Calculated properties

Formula, Space group, Functional, DOS at the Fermi level [per eV per atom]
CsRb2ZnF6, P21/c, r²SCAN, 0.67
Zr6NbZn5, Immm, r²SCAN, 0.88
YMgZnGa, F-43m, r²SCAN, 0.24
I4 Li1 Te1, Cccm, r²SCAN+rVV10, 0.15
Cu1 La4, I4/m, r²SCAN, 1.00
Ca1 Cr1 N4 Nb2, Cmcm, r²SCAN, 0.28
Sn3 Ti2 Zr3, P63/mcm, r²SCAN, 0.54
SrLa3Cu4O10, Pm, r²SCAN, 0.097
Co1 Pd7, Fm-3m, r²SCAN, 0.96
B2 YIn, -, r²SCAN, 0.46
Pu1 Rb2 Se4 U1, P2/m, r²SCAN+rVV10, 0.30
In9 Pd13, C2/m, r²SCAN, 0.36
La7 Sc1, Fm-3m, r²SCAN, 1.38
Cr1 Ir1 Pt2, P4mm, r²SCAN, 0.76
Fe2 Ga3 Mn4, P-3m1, r²SCAN, 0.57
FeNi4Pt, Cmmm, r²SCAN, 0.65
Ag2 Au1 In1, I-4m2, r²SCAN, 0.27
N5 Ti8, P-4m2, r²SCAN, 0.49
Cr1 Ge1 O1 S1, Amm2, r²SCAN+rVV10, 0.51
Mn1 Nb1 Ru1 Ti1, P4mm, r²SCAN, 0.25
Ba3Ag3In8, Immm, r²SCAN, 0.39
Co2 Mg11, I-43m, r²SCAN, 0.32
Hf2 P4 Sc1 Y1, P2/m, r²SCAN, 0.36
Ga1 Ir4 Si3 Sr2, P-4m2, r²SCAN, 0.38
Al2 La1 Mg9, I41/amd, r²SCAN, 0.52
Au8 Pd4 Y1, I4/mmm, r²SCAN, 0.30
Ge2 Mg2 Ni1, C2/m, r²SCAN, 0.30
Ga3 Sn1 Zn3, P63/mmc, r²SCAN, 0.33
Cu4 Sc1 Y1, F-43m, r²SCAN, 0.83
S1 Ti3, P42/n, r²SCAN, 0.71
Al3 Ta1 Ti4, P4/mmm, r²SCAN, 0.67
Ge3 Rh4 Sc1 Y2, P-4m2, r²SCAN, 0.50